Crystal	Symmetry	System	Theory	Remark	Result
organosilicate glass (SiCOH) with one methyl group to each Si (modelled as Si22C22O33H66)	-	one H2 molecule, at one cell's lowest site, centred 2.37 Å from the nearest atom of the undisturbed glass, closest contact H to H 2.50 Å	r2SCAN+rVV10	not checked against measurements; the glass is a bond-switching model	E_sol (vs. free gas, < 0 if bound) -0.08 eV; zero-point energy (ZPE) contribution to the energy of solution 0.06 eV
zinc-blende GaAs	F-43m	Fe on Ga's site	hybrid DFT (HSE06)	this method missed its lab check	most positive thermodynamically stable charge state 0.00 e; lowest stable charge state -1 e